First-principles data

* t-PtBi₂, Pb atom occupying a Bi lattice site (site 3 of 3), doped with 5.56% lead: GGA-PBEsol density of states within about 0.4 eV of the Fermi energy 0.424 states/eV per atom
* tungsten nitride WN (P6₃/mmc, No. 194), Ta atom occupying a W lattice site (site 2 of 2), substituted fraction x = 1/16: GGA-PBE density of states within about 0.4 eV of the Fermi energy 0.334 states/eV per atom
* barium tantalum titanium oxide Ba₃TaTi₂O₉ (P3̄m1, No. 164), F atom occupying an O lattice site (next to 2 Ti), substituted fraction x = 1/18: r²SCAN density of states within about 0.4 eV of the Fermi energy 0.271 states/eV per atom
* R8 Ge (R-3), Sn substituting for Ge (site 1 of 2), 12.5% Sn: r²SCAN (remark: doubtful: the cells may differ in a second way, such as a distortion that only some of them made, so their differences needn't come from the stated change) density of states within about 0.4 eV of the Fermi energy 0.202 states/eV per atom